DFT results

Ni$_{3}$PtSi$_{4}$ (space group Pm) was studied in revTPSS, where its density of states within about 0.2 eV of the Fermi level equals 0.277 states/eV per atom.

Ti$_{2}$Zr$_{2}$HfN$_{5}$ (space group R3m) (+1.5% equibiaxial strain in (0001), other strain components zero) was studied in GGA-PBE, where its density of states within about 0.2 eV of the Fermi level equals 0.389 states/eV per atom.

fcc yttrium(III) hydride was studied in GGA-PBEsol, where its density of states within about 0.2 eV of the Fermi level equals 0.092 states/eV per atom.

VTiO$_{4}$ (space group I$\bar{4}$m2) was studied in GGA-PBE, where its density of states within about 0.2 eV of the Fermi level equals 0.549 states/eV per atom, its largest spin moment on one atom equals 0.977 μB and its energy relative to the P2 structure equals 1.36 meV/atom.